Ga2PdHo (space group Cmcm)
functional: Meep, on r2SCAN
wire-grid extinction ratio at 193 nm: 17.8 dB
wire-grid transmittance at 193 nm: 28 %